gaseous Ru(CO)4(PH3)⁻, doublet, in loosely held pieces, anion of: tetracarbonyl(phosphine)ruthenium
functional: ωB97X-D3(BJ)
shortest Ru-C distance: 1.888 Å
Ru-P distance: 4.179 Å